Se2TeZr2 (C2/c) by r2SCAN meta-GGA => Zr 4d electron count per atom (filled states) 3.0, band center ε_4d − EF of occupied Zr states -3.29 eV, Te 5s electron count per atom (filled states) 1.7, band center ε_5s − EF of occupied Te states -11.88 eV, Te 5p electron count per atom (filled states) 4.4, band center ε_5p − EF of occupied Te states -3.39 eV
Ba5Pu2O12 (P-1) by r2SCAN+U => Ba 5p electron count per atom (filled states) 5.9, centroid of the occupied Ba 5p PDOS (E_VBM = 0) -10.61 eV, Pu 6d electron count per atom (filled states) 1.7, centroid of the occupied Pu 6d PDOS (E_VBM = 0) -2.81 eV, Pu 5f electron count per atom (filled states) 4.7, centroid of the occupied Pu 5f PDOS (E_VBM = 0) -1.62 eV